rev-vdW-DF2 predicts that Ni(cyclo[CCHCHCHCH])(CH2CHCH2)* dissociation on Si-terminated NiSi2(111) (forming Ni(CH2CHCH2)* + cyclo[CCHCHCHCH]*) (remark: this method puts whole depositions too far uphill) has a ΔE_rxn (species adsorbed separately) of -0.55 eV.